| formula | space group | method | result | measured |
|---|---|---|---|---|
| Dy1 K1 S2 | R-3m, no. 166 | r²SCAN and r²SCAN+rVV10 | electronic part of the relative permittivity (εel) 4.52; lattice contribution to the permittivity ε_latt 6.52; real part of the refractive index 2.13; n_max − n_min 0.258; R (below Eg) 0.130; optical polarizability 13.1 Å³ per formula unit | - |
| B7 Li5 O14 Rb2 | Ama2, no. 40 | r2SCAN meta-GGA | electronic part of the relative permittivity (εel) 2.44; lattice contribution to the permittivity ε_latt 3.50; real part of the refractive index 1.56; n_max − n_min 0.023; R (below Eg) 0.048; optical polarizability 23.7 Å³ per formula unit | - |
| ZrO2 | Pca21 | HSE06 hybrid DFT | electronic part of the relative permittivity (εel) 4.70; real part of the refractive index 2.17; n_max − n_min 0.060; R (below Eg) 0.136; optical polarizability 4.51 Å³ per formula unit | ZrO2 (baddeleyite, P21/c): size of the birefringence 0.07 (greatest minus least index); ZrO2 (phase not stated): electronic permittivity 4.8 (refractive index squared), refractive index 2.05 |
| GaIrSe3 | Pnma | r2SCAN meta-GGA | electronic part of the relative permittivity (εel) 8.41; lattice contribution to the permittivity ε_latt 1.72; real part of the refractive index 2.90; n_max − n_min 0.483; R (below Eg) 0.237; optical polarizability 20.9 Å³ per formula unit | - |
| La2 Mn1 O2 Se2 | Cmc21, no. 36 | r²SCAN and HSE06 | electronic part of the relative permittivity (εel) 5.85; lattice contribution to the permittivity ε_latt 15.4; real part of the refractive index 2.42; n_max − n_min 0.091; R (below Eg) 0.172; optical polarizability 21.5 Å³ per formula unit | - |
| CaCuF6 | P-1 | r²SCAN and HSE06 | electronic part of the relative permittivity (εel) 3.25; lattice contribution to the permittivity ε_latt 5.29; real part of the refractive index 1.80; n_max − n_min 0.249; R (below Eg) 0.082; optical polarizability 10.3 Å³ per formula unit | - |
| Ag1 Ga1 S1 Se1 | Cc, no. 9 | r2SCAN meta-GGA | electronic part of the relative permittivity (εel) 6.93; lattice contribution to the permittivity ε_latt 2.93; real part of the refractive index 2.63; n_max − n_min 0.081; R (below Eg) 0.202; optical polarizability 14.6 Å³ per formula unit | - |
| Cr1 Fe1 La2 O6 | P21/c, no. 14 | HSE06 hybrid DFT | electronic part of the relative permittivity (εel) 5.13; real part of the refractive index 2.26; n_max − n_min 0.026; R (below Eg) 0.150; optical polarizability 16.6 Å³ per formula unit | - |